r2SCAN+U+rVV10 gives monoclinic In3TiBr6 in P2_1/c, #14 a volume of 31.4 Å³ per atom.